Calculated properties

crystal, case, theory, remark, ¹⁷O QCC (C_Q) [MHz]
a-InGaZnO4 model prepared by cooling at 3 K/ps, "O atom (bonded to 1 In and 2 Ga at 1.85 to 2.10 Å), defect-free, melt-quenched sample 5", r2SCAN with semicore states, such values missed their lab check; a learned potential made the glass, 3.13